Within optB88-vdW//rev-vdW-DF2, H2(ads) on Ir(111) with an initial acetylacetonate coverage of 3.1 per nm² (1.61 nm² cell, acac: acetylacetonate) (remark: the same calculation in rev-vdW-DF2 missed its lab check on clean surfaces; an adsorbed state may be short-lived; only a state on top of the layer, and a chemisorbed one may have been missed; it may split as it lands; the layer has a lower arrangement that the search missed; the search may have missed a lower arrangement of the layer) is found to have an adsorption energy (negative if bound) of -0.08 eV.
H2* on Ni/Si-terminated NiSi(111) was studied in RPBE//rev-vdW-DF2 (remark: the same calculation in rev-vdW-DF2 missed its lab check), where its adsorption energy (negative if bound) equals 0.02 eV.
thiophene adsorbed on bare cubic TaN(100), distorted (adsorbed without dissociation, 0.65/nm²) was studied in rev-vdW-DF2 (remark: the same calculation in r2SCAN+rVV10 missed its lab check; the thin slab distorts; the surface is metastable, as it has a lower form), where its adsorption energy (negative if bound) equals -2.45 eV.
Within r2SCAN+rVV10, Ni(acac)2 adsorbed on α-cristobalite SiO2(101) with 4.9 single silanols per nm² (adsorbed without dissociation, 0.61/nm²) (remark: this method missed its lab check) is found to have an adsorption energy (negative if bound) of -1.46 eV.
Within r2SCAN+rVV10, O3 adsorbed on the hydroxylated monoclinic ZrO2 (-111) surface (4.5 bridging OH/nm²) (adsorbed without dissociation, 0.75/nm²) (remark: not checked against measurements) is found to have an adsorption energy (negative if bound) of -0.97 eV.
Within RPBE-D3//r2SCAN+rVV10, Hf(NMe2)4 adsorbed on β-Si3N4(0001) with 6.0 OH and 6.0 NH per nm² (adsorbed without dissociation, 0.67/nm²) (remark: not checked against measurements; the surface is metastable, as it has a lower form; at best metastable, as a reacted form is lower in r2SCAN+rVV10) is found to have an adsorption energy (negative if bound) of -0.89 eV.
CF adsorbed on the hydroxylated (0001) surface of α-Al2O3, with 15.3 bridging OH groups per nm² (adsorbed without dissociation, 0.73/nm²) was studied in rev-vdW-DF2//r2SCAN+rVV10 (remark: not checked against measurements), where its adsorption energy (negative if bound) equals -1.06 eV.
Within r2SCAN+rVV10, ZnMe2 adsorbed on bare anatase TiO2(101) (adsorbed without dissociation, 0.86/nm²) (remark: not checked against measurements) is found to have an adsorption energy (negative if bound) of -0.84 eV.
Within HSE06-D3//r2SCAN+rVV10, SiHMe3 adsorbed on fluorinated monoclinic HfO2(001), with 7.6 bridging F per nm² (adsorbed without dissociation, 0.95/nm²) (remark: not checked against measurements; one of several forms of this termination; the surface is metastable, as it has a lower form) is found to have an adsorption energy (negative if bound) of -0.97 eV.
HCl adsorbed on hydroxylated hexagonal La2O3(0001), with 10.0 OH per nm² (coverage 0.83 per nm², intact) was studied in r2SCAN+rVV10 (remark: not checked against measurements; one of several forms of this termination; the surface is metastable, as it has a lower form; at best metastable, as a reacted form is lower in r2SCAN+rVV10), where its adsorption energy (negative if bound) equals -0.19 eV.
Within r2SCAN+rVV10//rev-vdW-DF2, MoO3 adsorbed on Mo(321) (remark: the same calculation in rev-vdW-DF2 missed its lab check) is found to have an adsorption energy (negative if bound) of -7.98 eV and a formation energy (against Mo(s), H2O(g) and H2(g)) of -4.47 eV.
Al(acac)(CH3)2* on Ru(10-15) (acac: acetylacetonate) was studied in rev-vdW-DF2 (remark: this method missed its lab check; some starts fell apart, so it may be short-lived), where its adsorption energy (negative if bound) equals -2.89 eV and its formation energy (against Al(s), CH4(g), H2O(g) and H2(g)) equals 1.78 eV.
Within rev-vdW-DF2, Ni(iPr-dad)2 adsorbed on Ni(111) (iPr-dad: 1,4-diisopropyl-1,4-diazabutadiene) (remark: this method missed its lab check) is found to have an adsorption energy (negative if bound) of -2.09 eV and a formation energy (against Ni(s), CH4(g), NH3(g) and H2(g)) of 13.66 eV.
Within optB88-vdW//rev-vdW-DF2, C2H2 adsorbed on Rh(111) precovered with 6.0 CO per nm² (1.01 nm² cell) (remark: the same calculation in rev-vdW-DF2 missed its lab check on clean surfaces) is found to have an adsorption energy (negative if bound) of -2.70 eV and a change in adsorption energy from the clean surface (positive if weaker) of 0.01 eV.
CH3OH* on Al/Co-terminated CoAl(110) was studied in r2SCAN+rVV10//rev-vdW-DF2 (remark: the same calculation in rev-vdW-DF2 missed its lab check; the slab's lower magnetic state isn't used), where its adsorption energy (negative if bound) equals -0.65 eV and its formation energy (against CH4(g), H2O(g) and H2(g)) equals 0.63 eV.
MoO2Cl2 on the fully Si–CH3 terminated Si(111) surface (adsorbed without dissociation, 0.87/nm²) was studied in r2SCAN+rVV10 (remark: not checked against measurements; the gap nearly closes, so it's sensitive to the cell and method), where its adsorption energy (negative if bound) equals -0.37 eV.
Within rev-vdW-DF2, AlCl3 adsorbed on Al-terminated RuAl(100) precovered with 3.1 (Cp) per nm² (1.61 nm² of surface per periodic cell) (remark: this method missed its lab check on clean surfaces; an adsorbed state may be short-lived) is found to have an adsorption energy (negative if bound) of -1.23 eV.
the TaCl5 adsorption complex on Si0.5Ge0.5(100)-(2x1) at an hydrogen coverage of one atom per dimer atom (adsorbed without dissociation, 0.82/nm²) was studied in HSE06-D3//r2SCAN+rVV10 (remark: not checked against measurements; one random arrangement of the alloy), where its adsorption energy (negative if bound) equals -1.06 eV.
Within RPBE-D3//r2SCAN+rVV10, AlMe2Cl adsorbed on AlN(10-10), with one OH on each top Al and one H on each top N (adsorbed without dissociation, 1.08/nm²) (remark: not checked against measurements; counts from the monomer, though the vapour can be largely dimers; the surface is metastable, as it has a lower form) is found to have an adsorption energy (negative if bound) of -1.48 eV.
AlEt3 adsorbed on amorphous InGaZnO4 with 6.9 OH per nm² (adsorbed without dissociation, 0.86/nm²) was studied in HSE06-D3//r2SCAN+rVV10 (remark: not checked against measurements; one small patch, and a learned potential made the glass; counts from the monomer, though the vapour can be largely dimers; the surface is metastable, as it has a lower form; at best metastable, as a reacted form is lower in r2SCAN+rVV10), where its adsorption energy (negative if bound) equals -2.09 eV.
Al(CH3)2I on Al-terminated Al3Ta(110) was studied in rev-vdW-DF2 (remark: this method missed its lab check; some starts fell apart, so it may be short-lived), where its adsorption energy (negative if bound) equals -1.62 eV and its formation energy (against Al(s), CH4(g), HI(g) and H2(g)) equals -1.35 eV.
Hf(NMe2)4 adsorbed on 4H-SiC(0001), with one H on each top Si atom (adsorbed without dissociation, 1.02/nm²) was studied in HSE06-D3//r2SCAN+rVV10 (remark: not checked against measurements), where its adsorption energy (negative if bound) equals -0.80 eV.
atomic F adsorbed on fluorinated bixbyite In2O3(111), with 3.4 bridging F per nm² (0.56 adsorbates per nm²) was studied in rev-vdW-DF2//r2SCAN+rVV10 (remark: not checked against measurements; a self-trapped state could be lower; the gap nearly closes, so it's sensitive to the cell and method), where its adsorption energy (negative if bound) equals -2.52 eV and its adsorption energy (against half a free F2 molecule) equals -1.34 eV.
Al(CH3CH(CH2)CH3)2(EtCp) adsorbed on Al/Ir-terminated IrAl(110) was studied in rev-vdW-DF2 (remark: this method missed its lab check), where its adsorption energy (negative if bound) equals -3.36 eV and its formation energy (against Al(s), CH4(g) and H2(g)) equals 8.68 eV.
I atom adsorbed on the Co/Si-terminated (100) surface of CoSi was studied in RPBE//rev-vdW-DF2 (remark: the same calculation in rev-vdW-DF2 missed its lab check), where its adsorption energy (negative if bound) equals -2.19 eV and its formation energy (against HI(g) and H2(g)) equals -1.15 eV.
Within RPA@PBEsol//r2SCAN+rVV10, AlCl3 on Ge(100)-(2×1) with each dimer atom capped by a single Cl (adsorbed without dissociation, 0.78/nm²) (remark: not checked against measurements; counts from the monomer, though the vapour can be largely dimers) is found to have an adsorption energy (negative if bound) of -0.67 eV.
Within r2SCAN+rVV10 in VASP, Ru(EtCp)2 adsorbed on a free monolayer of MoS2 (adsorbed without dissociation, 0.72/nm²) (remark: not checked against measurements) is found to have an adsorption energy (negative if bound) of -0.73 eV.
Within rev-vdW-DF2, CH3CH(CH3)NCCH2 on Si-terminated CoSi2(111) (remark: this method missed its lab check) is found to have an adsorption energy (negative if bound) of -2.45 eV and a formation energy (against CH4(g), NH3(g) and H2(g)) of 3.71 eV.
O2 adsorbed on the W(110)(2×1)-O surface with O in threefold hollows at 1/2 ML (adsorbed without dissociation, 0.88/nm²) was studied in r2SCAN+rVV10 (remark: not checked against measurements; a lower site may have been missed; at best metastable, as a reacted form is lower in r2SCAN+rVV10), where its adsorption energy (negative if bound) equals -3.16 eV.
PH3 adsorbed on hydroxylated bixbyite Y2O3(111), with 3.1 bridging OH per nm² (coverage 0.52 per nm², intact) was studied in r2SCAN+rVV10 (remark: not checked against measurements), where its adsorption energy (negative if bound) equals -0.48 eV.
Mo(CO)6 on H-covered Co(0001) (θ_H = 1 ML, fcc hollows) (adsorbed without dissociation, 1.19/nm²) was studied in r2SCAN+rVV10 (remark: not checked against measurements), where its adsorption energy (negative if bound) equals -0.46 eV.